DFT results

We ran anisotropic Eliashberg theory in r2SCAN on Zr₂YN₃ (P-3m1, trigonal) (spin-orbit: if heavy) and found that its anisotropic Eliashberg T_c (r2SCAN, with any spin-orbit correction) is 6.4 K.
When ilmenite-type zinc metatitanate (R-3, rhombohedral) (gap: own, wavelength: 589, thickness: 500) is calculated with r²SCAN, the computed absorption onset offset E_onset − E_g is 0.12 eV, the computed E_P at the smallest direct gap is 0.03 eV, the index of refraction n for 589 nm light is 2.30 and the birefringence at 589 nm is 0.170.
When PdNi₂Si (Cmcm, orthorhombic) is calculated with r²SCAN, the formation energy per atom is -0.45 eV atom⁻¹.
We ran r2SCAN, from the optical spectrum on Y2AuSi3 (Fmmm) and found that its Drude plasma frequency is 2.96 eV.
We ran HSE on Zn₂MgS₃ (Cmc2₁, orthorhombic) and found that its largest eigenvalue of the κ_l tensor at room temperature (HSE06 + BTE) is 16.73 W/(m K).
We ran r²SCAN on AlY₄N₃ (P6₃/mmc, hexagonal) and found that its shear modulus of elasticity is 83 GPa and its Young's modulus of elasticity is 202 GPa.
When double perovskite Sc₂MnNiO₆ is calculated with r2SCAN+U, the phonon mean free path at 50% cumulative lattice thermal conductivity at room temperature (BTE, r2SCAN+U) is 20.4 nm and the four-phonon contribution to the total scattering rate of heat-carrying phonons at room temperature (BTE, r2SCAN+U) is 13.8 %.
We ran G₀W₀@r2SCAN, before the exciton on strontium tellurate (Pbcn, orthorhombic) and found that its computed QP gap E_g (G₀W₀, no e–h interaction) is 5.40 eV.
We ran r²SCAN on MnYSi (Pnma, orthorhombic) and found that its mass per unit volume is 4.96 g/cm^3, its energy above the convex hull of competing phases is 16 meV/atom, its atomisation energy per atom is 4.66 eV atom⁻¹ and its N(E_F) is 0.79 per eV per atom.
We ran Eliashberg theory (on r2SCAN's linear response, with PBEsol's spin-orbit correction) on ScPtIn (P-62m) and found that its r2SCAN superconducting coherence length in the clean limit, including any spin-orbit correction is 130 nm, its product λ⟨ω²⟩ of EPC constant and mean square phonon frequency in r2SCAN, with any SOC correction is 153 meV² and its Allen-Dynes logarithmic average frequency ω_ln (r2SCAN, any SOC correction included) is 10.9 meV.
We ran phonons at Γ and the response to a field (r2SCAN+rVV10) on Tl3AgTe2 (P21/c) and found that its static dielectric constant used in AMSET is 35.0 and its effective PO phonon energy ħω_PO is 12 meV.
We ran r²SCAN on BaRh2Zn3 (P6/mmm) and found that its cell volume per atom is 18.9 Å³/atom.
When a (210)-oriented surface of L12 yttrium trialuminide is calculated with r²SCAN, the surface energy γ is 1.17 J m⁻².
When CdHg₂MgS₄ (I-42m, tetragonal) is calculated with r2SCAN+rVV10, the shear modulus of elasticity is 15 GPa and the Young's modulus of elasticity is 42 GPa.
We ran r2SCAN+U on NiCu₂GeO₅ (C2/m, monoclinic) (remark: the magnetic order is undecided) and found that its net magnetization is 0.22 μB per atom.
We ran GGA-PBEsol on B20 chromium monosilicide and found that its mass per unit volume is 5.65 g/cm^3, its energy above the convex hull of competing phases is 81 meV/atom and its N(E_F) is 1.07 per eV per atom. Measurements on it find a density of 5.38 g/cm³ (B20).
We ran r2SCAN+rVV10 on CsHoTe2 (P63/mmc) and found that its formation energy per atom is -1.65 eV atom⁻¹.
We ran Boltzmann equation in r2SCAN on Lu₄Ba₃O₉ (R3, rhombohedral) and found that its coherence fraction κ_C/(κ_P + κ_C) at room temperature from r2SCAN BTE calculations is 33.68 %, its κ_L,max/κ_L,min at room temperature (r2SCAN, BTE) is 1.10, its minimum over directions of the lattice thermal conductivity κ_l at room temperature from r2SCAN Boltzmann transport is 1.48 W/(m K), its mean relative phonon linewidth at room temperature (BTE, r2SCAN) is 5.90 % and its lattice thermal conductivity (κ_xx + κ_yy + κ_zz)/3 at room temperature in r2SCAN is 1.53 W/(m K).
We ran r2SCAN+rVV10 on InCa₆O₈ (Fm-3m, cubic) and found that its mass per unit volume is 3.74 g/cm^3, its energy above the convex hull of competing phases is 89 meV/atom, its atomisation energy per atom is 5.44 eV atom⁻¹ and its N(E_F) is 0.29 per eV per atom.
When a (110)-oriented surface of neodymium oxycarbonate (Cmcm, orthorhombic) is calculated with r2SCAN+rVV10 (remark: 4f levels left out), the ionization potential is 6.39 eV.
When a (201)-oriented surface of Ti₃HfC₄ (Cmmm, orthorhombic) is calculated with r²SCAN, the surface energy γ is 1.76 J m⁻².
When La2Zn17 (R-3m) is calculated with r²SCAN, the computed bandgap energy is 0.00 eV.
We ran r2SCAN+rVV10 on Ba5Sb2O2 (Ima2) and found that its net magnetization is 0.00 μB per atom.
We ran the bands' velocities (r2SCAN, with PBEsol's spin-orbit correction) on Sn₃InY₂ (Amm2, orthorhombic) (spin-orbit: if heavy) and found that its Drude plasma frequency from r2SCAN, SOC-corrected where applicable is 4.59 eV.
When GeAsSe (Pnna, orthorhombic) is calculated with phonons at Γ and the response to a field (r2SCAN+rVV10), the static dielectric constant used in AMSET is 10.8 and the effective PO phonon energy ħω_PO is 16 meV.
We ran anisotropic Eliashberg theory in r2SCAN on Zr4MoC4 (I4/m) and found that its anisotropic Migdal–Eliashberg critical temperature T_c calculated with r²SCAN is 2.3 K.
When iron monoboride (Cmcm, orthorhombic) is calculated with r²SCAN, the net magnetization is 0.96 μB per atom. Experiment gives FeB (FeB type, Pnma) a saturation moment per atom of 0.56 μB (bulk magnetic measurements).
We ran Boltzmann equation in the hybrid HSE06 on ZrTiO4 (P21212) and found that its ratio of coherences' conductivity κ_C to total lattice thermal conductivity at room temperature (Boltzmann equation, HSE06) is 20.45 %, its lattice thermal conductivity anisotropy ratio κ_max/κ_min at room temperature (BTE, HSE06) is 1.54, its lowest directional lattice thermal conductivity at room temperature from the Boltzmann transport equation with HSE06 is 2.77 W/(m K), its mean frequency-normalised phonon linewidth at room temperature from HSE06 Boltzmann transport is 4.74 %, its direction-averaged lattice thermal conductivity κ_lat at room temperature from the HSE06 phonon BTE is 3.62 W/(m K) and its HSE06 mean lattice thermal conductivity κ_lat at room temperature including boundary scattering in 20 nm grains is 2.28 W/(m K).
We ran HSE on carlfriesite (CaTe₃O₈) and found that its computed E_g^dir is 3.77 eV.
We ran HSE on SnPtO₄ (Cmmm, orthorhombic) and found that its net magnetization is 0.00 μB per atom.
We ran HSE on IrSbTe (P213) and found that its a-axis lattice thermal conductivity at room temperature (BTE, HSE06) is 22.44 W/(m K), its lattice thermal conductivity along the b axis at room temperature from the Boltzmann transport equation with HSE06 is 22.44 W/(m K), its κ_L along c at room temperature (HSE06, phonon BTE) is 22.44 W/(m K), its MFP below which phonons contribute 50% of κ_lat at room temperature (HSE06, BTE) is 92.0 nm, its mean phonon thermal conductivity κ_ph at room temperature for isotopically pure material (Boltzmann transport, HSE06) is 23.43 W/(m K) and its four-phonon scattering fraction for heat-carrying phonons at room temperature (BTE, HSE06) is 3.5 %.
When monoclinic ferric arsenate is calculated with HSE06, on the structure from r2SCAN+U, of the electrons alone, at long wavelengths, the birefringence magnitude is 0.042 and the optical index n is 1.929.